We ran HSE06 on Al3NiRhPt in P4mm (-2.4% uniaxial strain along [110]) and found that its cell volume per atom is 13.0 Å³/atom.

We ran PET-MAD-S 1.6 (machine-learned potential) on CdCuTlS2 in P2/c and found that its B0 is 26 GPa.

When C4H6I2N2Zn in Cmcm is calculated with rVV10, the CBM effective mass is 0.81 mₑ.

When Al2Cr5CN2 in R-3m is calculated with PBEsol (remark: not the ground state), the N(E) within ~0.2 eV of EF is 0.789 states/eV per atom, the spin polarization ratio near the Fermi energy is 23.07 % and the maximum atom-resolved spin moment is 1.929 Bohr magnetons.